First-principles data

Within HSE06, a (100)-oriented GeSiO4 surface in Cmmm (12.1 Å film) is found to have a calculated smallest direct gap of 4.717 eV.
a (010)-oriented Ga6PAs5 surface in Cm (18.2 Å film) was studied in HSE06@PBE, where its calculated smallest direct gap equals 1.459 eV.